Simulation summary

We ran DFT-LDA on WMo2 (Fmmm) and found that its density of states N(E) averaged over approximately E$_F$ ± 0.2 eV is 0.609 states/eV per atom and its Fermi velocity averaged over the Fermi surface is 7.128 10⁵ m/s. When the (010) surface of FeCoB (Ima2) (7.5 Å film) is calculated with WC, the density of states N(E) averaged over approximately E$_F$ ± 0.2 eV is 0.852 states/eV per atom, the spin polarization near the Fermi level is -43.50 % and the largest local magnetic moment (spin contribution) is 2.510 μ_B. We ran GGA-PBEsol on a thin film exposing the (111) face of Nb (columbium) (~8 Å thick, outermost Nb replaced by Mo) and found that its density of states N(E) averaged over approximately E$_F$ ± 0.2 eV is 1.004 states/eV per atom. When a thin film exposing the (0001) face of SnMn$_3$ (≈8-Å-thick layer) is calculated with vdW-DF-C09, the density of states N(E) averaged over approximately E$_F$ ± 0.2 eV is 1.234 states/eV per atom, the spin polarization near the Fermi level is 1.69 % and the largest local magnetic moment (spin contribution) is 2.766 μ_B.